PBEsol run on ZrTiCoSi2 (I-4m2), Hf substituting for Zr, 1 in 5 finished: substitution energy = 0.32 eV
SevenNet-l3i5 (machine-learned potential) run on Fe2CoPd (P4/mmm) (remark: doubtful: it relaxed to a cell whose proportions differ from the given one's by over 8%) finished: formation energy = -0.11 eV/atom
MACE-MPA-0 (machine-learned potential) run on orthorhombic ordered Mg0.5Zn0.5O (Ama2), (100) facet, d_slab = 14.8 Å finished: surface energy = 1.30 J/m2
PBEsol+D3 run on B2 rubidium chloride, (110) facet, d_slab = 16.5 Å finished: ionization energy = 5.12 eV
PET-OMat-S (machine-learned potential) run on orthorhombic ordered YRe2Si0.5Ge0.5C (Amm2) finished: formation energy = -0.39 eV/atom
GFN1-xTB (tight binding) run on orthorhombic ordered Sn0.5Ge0.5 (Imm2) finished: volume = 28.3 Å³/atom
HSE06 run on rhombohedral ScAlSb2 (R3m), (11-20) facet, d_slab = 4.5 Å (remark: doubtful: the cells may differ in a second way, such as a distortion that only some of them made, so their differences needn't come from the stated change) finished: computed smallest direct gap = 1.687 eV
PBE run on CdHgS2 (Pmn21), (100) surface, 4.2 Å film finished: ionization energy = 5.92 eV
PBEsol run on rhombohedral ordered In0.5Al0.5P0.5As0.5 (R3m), (11-20) facet, d_slab = 10.3 Å finished: electron affinity = 4.32 eV
LDA run on monoclinic NiPO3 (C2/m) (remark: not the ground state; doubtful: it includes the strain energy of another functional's geometry) finished: formation energy = -1.48 eV/atom
MACE-MPA-0+D3(BJ) (machine-learned potential) run on rhombohedral MgCaO2 (R-3m), (10-10) facet, d_slab = 3.7 Å finished: surface energy = 1.73 J/m2
PBE run on HfVGe, film, in (001) orientation,, roughly 7 angstroms thick, using the ordered phase's crystallographic axes, outermost germanium atoms replaced by arsenic finished: computed band gap = 0.00 eV
PBE run on orthorhombic ordered Ge0.125Si0.875 (Amm2) finished: lattice constant a = 3.899 Å, lattice constant b = 7.789 Å, lattice constant c = 11.01 Å
r2SCAN run on beta′-molybdenum trioxide (P21/c) finished: computed widest gap near the Fermi level = 1.644 eV, computed gap between filled and empty levels = 1.644 eV; vs lab value: MoO3 (α): band gap 3.0 eV (approximate, reported values vary from 2.7 to 3.2 eV)
HSE06@PBE run on α-lithium gallate, (11-20) facet, d_slab = 8.7 Å finished: ionization energy = 7.28 eV
PBEsol run on rock-salt PbTe (Fm-3m), Al substituting for Pb, 1 in 16 finished: lattice constant a = 6.411 Å, mean distance from the doped site to its 6 nearest neighbours = 3.000 Å, change in volume per atom = -1.590 %
LDA run on trigonal Cu2HfP2 (P-3m1), (0001) facet, d_slab = 18.3 Å (remark: doubtful: it includes the strain energy of another functional's geometry) finished: surface energy = 0.81 J/m2
PBEsol run on Sc2GaAlSe6 (R3) finished: formation energy = -1.09 eV/atom
LDA run on rhombohedral GaBAsSb (R3m), (11-20) facet, d_slab = 3.8 Å finished: electron affinity = 4.29 eV
SevenNet-0 (machine-learned potential) run on tetragonal Ga2AlAsSb2 (I-4m2) finished: lowest optical phonon at the zone centre (negative if imaginary) = 32.93 cm⁻¹
r2SCAN run on cubic BAs (F-43m), (110) surface, 10.2 Å film finished: surface energy = 1.60 J/m2
PBEsol run on triclinic ordered Ta0.5Nb2.5CN2 (P1), neutral Nb monovacancy (VNb) (site 3 of 5), 24-atom simulation cell finished: mean outward shift of the defect site's first shell of neighbours = 0.079 Å, largest shift of a host atom = 0.122 Å
PBEsol run on monoclinic ordered Sb2Se1.5Te1.5 (C2/m) finished: bulk modulus = 34 GPa
PET-OMat-S (machine-learned potential) run on fcc indium, Sb substitutional (SbIn), substitution level 1/27 finished: substitution energy = -0.11 eV
PET-OMAD-S (machine-learned potential) run on tetragonal calcium diazenide (CaN2) (I4/mmm) finished: volume = 12.4 Å³/atom
PBEsol run on monoclinic Cd3SSe2 (Cm), P dopant on a S site (PS) (site 1 of 2), substitution level 1/6 finished: computed widest gap near the Fermi level = 0.554 eV, computed gap between filled and empty levels = 0.000 eV
PBE run on Hf3O8 (Cmmm), (010) surface, 11.2 Å film finished: density of states within about 0.2 eV of the Fermi level = 1.217 states/eV per atom
HSE06 run on tetragonal ordered Sn0.5Ge0.5O2 (P-421m), (100) facet, d_slab = 9.3 Å finished: computed smallest direct gap = 3.094 eV
PBE run on monoclinic Li3Al2GaO6 (C2/m) finished: mean distance from Al to its 6 nearest neighbours = 1.939 Å, mean distance from Ga to its 6 nearest neighbours = 2.008 Å
PBE run on orthorhombic ordered Zr0.5Ti0.5C (Pmmn), (010) facet, d_slab = 6.8 Å finished: density of states within about 0.2 eV of the Fermi level = 0.187 states/eV per atom
PBEsol run on tetragonal sodium tetraselenophosphate (Na3PSe4) (P-421c) finished: hole mass (harmonic mean over directions) = 0.728 m_e, shear modulus (Hill average) = 7.79 GPa, Young's modulus (Hill average) = 21.01 GPa, elastic constant C11 = 40.59 GPa, elastic constant C12 = 14.02 GPa, elastic constant C13 = 15.33 GPa
PBEsol run on monoclinic MnFeGaAs (P21), (001) facet, d_slab = 4.7 Å finished: work function = 4.52 eV